Computed values

Q: What does optB88-vdW give for a slab model of the (010) surface of PtCa$_2$P (about 9 Å thick (on the ordered crystal's own axes))?
A: The work function φ is 3.13 eV.

Task: estimate the WC result for the (10-10) surface of PbSnSSe (R-3m) (6.0 Å film).
Answer: computed min. direct gap 0.702 eV

Q: What does DFT-PBEsol give for a neutral nitrogen vacancy (next to 5 Ti and 1 V) in VTi$_4$ZrN$_6$ (P1) (36-atom cell)?
A: The mean density of states in a window of roughly ±0.4 eV centred on E$_F$ is 0.450 states/eV per atom.

Task: estimate the r2SCAN+rVV10 result for Ni$_3$TiSi$_4$ (Pm).
Answer: mean density of states in a window of roughly ±0.4 eV centred on E$_F$ 0.494 states/eV per atom

Q: What does PBEsol+DMFT give for Mn$_5$Ta (Cmmm)?
A: The largest long-lived d-shell local moment in the paramagnetic state is 1.638 μB, the maximum equal-time d-shell moment is 2.516 μB and the mass enhancement factor is 2.611.

Q: What does SOGGA give for the (001) facet of Au$_8$PdMg$_2$ (C2/m) (18.6 Å film)?
A: The mean density of states in a window of roughly ±0.2 eV centred on E$_F$ is 0.320 states/eV per atom.

Q: What does vdW-DF3-opt2 give for a neutral Nb-on-Ta antisite (next to 6 Nb and 2 Ta) in Ta3Nb13 (Amm2) (32-atom cell, Ta-rich) (remark: doubtful: it includes the strain energy of another functional's geometry)?
A: The E$_{form}$ is 0.00 eV.

Q: What does MS1 give for the (10$\bar{1}$0) facet of Ga$_2$MnMg$_6$ (P$\bar{6}$2m) (13.9 Å film) (remark: not the ground state; doubtful: it includes the strain energy of another functional's geometry)?
A: The specific surface energy is 0.73 J m⁻².

Task: estimate the DFT-HSE06 result for the (110) surface of zircon-type ScAsO4 (I41/amd) (9.5 Å film).
Answer: computed min. direct gap 5.320 eV

Task: estimate the DFT-r2SCAN result for fluorine on the carbon site in Zr$_2$C (dizirconium carbide) (C2/m) (1 in 12).
Answer: mean density of states in a window of roughly ±0.4 eV centred on E$_F$ 0.598 states/eV per atom

Q: What does mBJ give for Pt substituting for Ti in LiNbO3-type MgTiO3 (R3c) (1 in 8)?
A: The computed max. energy gap near E$_F$ is 2.786 eV and the computed gap between the highest occupied and lowest unoccupied levels is 2.786 eV.
As measured, undoped MgTiO3 (R-3) has a band gap of 3.7 eV (298 K).

Q: What does DFT (LDA) give for tantalum on the scandium site in Zn$_4$NiSc (Pmma) (1 in 4) (remark: doubtful: it includes the strain energy of another functional's geometry)?
A: The substitution energy is 1.62 eV.

Task: estimate the DFT-HSE06 result for the (010) facet of HgNaSe (C2/m) (5.4 Å film).
Answer: computed band-gap energy 2.82 eV

Task: estimate the r2SCAN+rVV10 result for a neutral H interstitial in Cd2HgZn3Se6 (P3m1) (36-atom cell, from the pure elements) (remark: doubtful: it includes the strain energy of another functional's geometry).
Answer: E$_{form}$ 2.02 eV

Task: estimate the PET-OMat-S (machine-learned potential) result for niobium on the titanium site in TiZrSi$_2$O$_8$ (Cm) (1 in 4).
Answer: substitution energy 1.69 eV

Q: What does DFT-r2SCAN give for ordered Sr$_{0.8}$Ca$_{0.2}$S (I4/mmm)?
A: The computed band-gap energy is 2.89 eV.

Q: What does DFT-HSE06 give for Ge substituting for Al in LaGa2Al2 (I4/mmm) (25% Ge)?
A: The mean density of states in a window of roughly ±0.4 eV centred on E$_F$ is 0.377 states/eV per atom.

Task: estimate the DFT-r2SCAN result for Au$_5$Ti$_3$ (P4/mmm).
Answer: magnetization M 0.30 μB per atom

Q: What does DFT-r2SCAN give for a neutral cobalt-on-nickel antisite defect in ZnNiCoZr (F$\bar{4}$3m) (32-atom cell)?
A: The spin polarization near E$_F$ is 44.65 % and the largest atomic spin magnetic moment is 1.163 μB.

Q: What does EV93 give for a neutral Mg vacancy (site 3 of 3) in Mg3Hg2ZnTe6 (P3m1) (36-atom cell) (remark: doubtful: the moment doesn't fit the electron count, so bands are partly filled on this k-mesh)?
A: The cell spin magnetic moment is 1.608 μB and the largest atomic spin magnetic moment is 0.215 μB.

Task: estimate the DFT-PBEsol result for a neutral cesium interstitial in CdMgCs$_2$P$_2$ (P$\bar{4}$m2) (24-atom cell, from the pure elements).
Answer: E$_{form}$ 3.48 eV

Q: What does PBEsol+DMFT give for AlCuNiZr (P$\bar{6}$m2)?
A: The largest long-lived d-shell local moment in the paramagnetic state is 0.066 μB and the maximum equal-time d-shell moment is 1.007 μB.

Task: estimate the vdW-DF result for nitrogen on the oxygen site in Y$_4$O (Pm$\bar{3}$m) (1 in 8) (remark: doubtful: it includes the strain energy of another functional's geometry).
Answer: substitution energy 2.59 eV

Task: estimate the DFT-HSE06 result for bismuth on the sulfur site (site 2 of 3) in Zn$_4$Cd$_3$S$_3$Te$_4$ (R3m) (1 in 9) (remark: doubtful: the run may have ended in a false, metastable or unconverged electronic or spin state).
Answer: computed max. energy gap near E$_F$ 0.801 eV, cell spin magnetic moment 0.000 μB and largest atomic spin magnetic moment 0.042 μB